Computed values

2H-tungsten(IV) selenide in P6_3/mmc, #194, substitutional sodium on the tungsten site (NaW), chemical potentials referenced to the elemental phases
functional: rev-vdW-DF2 with HSE06 band edges
remark: not checked against measurements
E_form (E_F at midgap): 3.66 eV
q minimizing the formation energy E_f(q) at E_F = E_g/2 above the VBM: -1 e

Si (Fd-3m) with Bi on 1.85% of the Si sites (9.2×10²⁰ cm⁻³), periodic array of neutral dopants, at the undoped r2SCAN lattice, no spin-orbit coupling
functional: HSE06 on r2SCAN geometries
remark: not checked against measurements
ε_F − ε_c for rigid undoped-host bands at matched electron concentration: 0.267 eV
rigid-band DOS at E_F of the host at the same n-type carrier concentration: 6.2e+21 per eV per cm³